| Formula | Space group | System | Theory | Remark | Surface energy [J/m2] | measured |
|---|---|---|---|---|---|---|
| Ti2SiGe | P2/m | (110) surface plane, slab thickness = 9.1 Å | BLYP | doubtful: it includes the strain energy of another functional's geometry | 0.64 | - |
| t-Te | - | (10-11) surface plane, slab thickness = 8.5 Å | PET-OMat-S (machine-learned potential) | - | 0.25 | - |
| Al3NPAs | P3m1 | (11-20) surface plane, slab thickness = 5.5 Å | PBEsol | - | 0.66 | - |
| NiAgIn4 | I422 | (100) surface plane, slab thickness = 13.3 Å | PBEsol | - | 0.70 | - |
| LuAuSn | F-43m | (110) surface, 7.1 Å film | vdW-DF-C09 | doubtful: it includes the strain energy of another functional's geometry | 1.64 | - |
| Cd2PI | P3m1 | (11-20) surface plane, slab thickness = 8.7 Å | PET-MAD-S 1.6 (machine-learned potential) | - | 0.27 | - |
| TaNbAl6 | C2/m | (010) surface, 7.7 Å film | PBE | - | 2.00 | - |
| PtSeTe | P3m1 | (11-20) surface, 9.8 Å film | PBEsol | - | 0.94 | - |
| TiTaGe2 | Amm2 | (010) surface, 9.0 Å film | PET-OMat-S (machine-learned potential) | doubtful | 1.40 | - |
| Ni2GeSi | Pmn2_1 | (100) surface plane, slab thickness = 10.2 Å | PBE | - | 1.58 | - |
| cubic Na3PS4 | - | (001) surface plane, slab thickness = 13.8 Å | PBEsol | - | 0.31 | - |
| alpha-quartz SiO2 | - | (0001) surface plane, slab thickness = 9.2 Å | r2SCAN | doubtful: it includes the strain energy of another functional's geometry | 2.50 | SiO2 (quartz, P3121): mean surface energy 0.78 J/m² (powder) |
| LaCu2Sn2 | P4/nmm | (100) surface plane, slab thickness = 8.9 Å | PET-OMat-S (machine-learned potential) | - | 0.86 | - |
| MgZnSe2 | P3m1 | (11-20) surface plane, slab thickness = 8.3 Å | r2SCAN+D4 | doubtful: it includes the strain energy of another functional's geometry | 0.50 | - |
| MnHgTe2 | R3m | (11-20) surface plane, slab thickness = 4.5 Å | PET-OMat-S (machine-learned potential) | not the ground state | 0.18 | - |
| VRuSi | F-43m | (110) surface plane, slab thickness = 6.0 Å | PET-OMat-S (machine-learned potential) | - | 1.79 | - |